At the HSE level, interstitial Co (Co_i) in 4H-carborundum shows a nearest-neighbor Co-C distance (charge state +1) of 2.11 angstrom and a nearest-neighbor Co-C distance (charge state -1) of 1.99 angstrom.